Calculated properties

## Q³ α-cristobalite SiO<sub>2</sub>(101) surface (4.9 SiOH nm⁻²), band of the Si-O stretch of O bonded to La and Si (the lower in wavenumber of 2 such; one mode per cell) at the reacting site before the step La-O-H* + HfCl4 → La-O-HfCl3* + HCl (earlier: LaCp3 binds at O-H and loses Cp as CpH, then H2O replaces the grafted group's Cp with OH, releasing CpH (twice)), 1.6 nm² cell
r2SCAN+rVV10 results
remark: not checked against measurements; other bonds also changed, which the equation doesn't show
surface-normal component of the infrared intensity per cell: 0.2 km/mol